First-principles data

| crystal | symmetry | case | theory | result |
|---|---|---|---|---|
| SrPtZn | Ima2 | - | PBE | longest distance from Zn to its first shell of neighbours 2.783 Å |
| orthorhombic ZnSiN2 | Pna21, #33 | [100] axis strained uniaxially by -0.75% | PBEsol | longest distance from Zn to its first shell of neighbours 2.042 Å; mean transverse strain 0.184 % |
| MgHg3ZnTe5 | Imm2 | -1.5% biaxial strain in the (100) plane | PBEsol | longest distance from Zn to its first shell of neighbours 2.664 Å; strain normal to the (100) plane 1.399 % |
| orthorhombic Ni5AuZn6 | Pmmm, #47 | [100] axis strained uniaxially by -1% | PBEsol | longest distance from Zn to its first shell of neighbours 2.897 Å; mean transverse strain 0.427 % |
| monoclinic Zn3S2Se | Cc, #9 | [100] axis strained uniaxially by -2.4% | LDA | longest distance from Zn to its first shell of neighbours 2.394 Å; mean transverse strain 0.751 % |
| orthorhombic CaCdZn2O4 | Amm2, #38 | +1.5% isotropic strain within the (010) plane | PBEsol | longest distance from Zn to its first shell of neighbours 2.025 Å; strain normal to the (010) plane -1.969 % |
| monoclinic Zn2GaAl3O8 | Cm, #8 | [010] axis strained uniaxially by +1% | PBEsol | longest distance from Zn to its first shell of neighbours 1.957 Å; mean transverse strain -0.356 % |
| orthorhombic MgZn3O4 | Amm2, #38 | [010] axis strained uniaxially by -1% | PBE | longest distance from Zn to its first shell of neighbours 2.047 Å; mean transverse strain 0.288 % |
| orthorhombic Ag3Zn3Ge2 | Pmm2, #25 | +2.4% isotropic strain within the (001) plane | r²SCAN | longest distance from Zn to its first shell of neighbours 3.036 Å; strain normal to the (001) plane -3.363 % |
| MgZn5O6 | Cm | -1% uniaxial strain along [100] | PBEsol | longest distance from Zn to its first shell of neighbours 1.988 Å; mean transverse strain 0.355 % |
| monoclinic Cd4Zn4STe7 | Cm, #8 | -1% isotropic strain within the (100) plane | PBE | longest distance from Zn to its first shell of neighbours 2.733 Å; strain normal to the (100) plane 1.030 % |
| orthorhombic CdZnSeS | Pmm2, #25 | -1% isotropic strain within the (001) plane | PBE | longest distance from Zn to its first shell of neighbours 2.480 Å; strain normal to the (001) plane 1.235 % |